Computed values

crystal, system, functional, remark, result
(0001)-oriented β-Si3N4 with surface concentrations of 6.0 × 10¹⁴ NH2/cm² and 6.0 × 10¹⁴ NH/cm², "N atom (in C2H7AlN; bonded to 2 H and Al; accepting 3 H bonds from N) of the adsorbed product of the step N-AlEt2* + NH3 → N-AlEt(NH2)* + C2H6 (earlier: AlEt3 monomer binds at N-H and loses Et as C2H6), adsorbed at an areal density of 0.67/nm²", PBEsol ΔSCF on r2SCAN+rVV10 geometries, "its lab check passed, but had no case like this; the product may have lower forms", "N 1s BE (vs. E_vac of the adsorbate-free surface, one-point calibration to experiment) 401.80 eV; N 1s relative binding energy (substrate line set to zero) 1.25 eV"
α-cristobalite SiO2(101) with 4.9 single silanols per nm², "N atom (in C3H9NSi; bonded to 2 C and Si; accepting an H bond from O) of the adsorbed product of the step O-SiMe2(NMe2)* + H → O-SiMe(NMe2)* + CH4 (earlier: SiMe2(NMe2)2 binds at O-H and loses NMe2 as HNMe2), coverage 0.61 per nm²", PBEsol ΔSCF on r2SCAN+rVV10 geometries, "its lab check passed, but had no case like this; the product may have lower forms", "N 1s BE (vs. E_vac of the adsorbate-free surface, one-point calibration to experiment) 404.73 eV"